First-principles data

triclinic W2Sb3O9(BO3) (space group P1)
functional: r²SCAN with independent particles and HSE06's gap, where absorption reaches 1 per μm
remark: 0.43 eV above the gap
photon energy at α = 1 × 10⁴ cm⁻¹: 3.84 eV